Simulation summary

Formula, Space group, Method, Formation energy [eV/atom]
trigonal Sc-Ta-Nb compound ScTaNb, P3m1, MS1, 0.17